First-principles data

[DFT-LDA] AgAl2CuSTe3 (P1): hole mass (harmonic mean over directions) = 0.276 m_e, energy of mixing from Cu2Al2STe3 and Ag2Al2STe3 in the C2 structure = 5.349 meV/atom